Formula, Space group, Functional, Remark, Hole mass (harmonic mean over directions) [m_e]
SiGeN2O, P2_1, rSCAN, doubtful, 2.101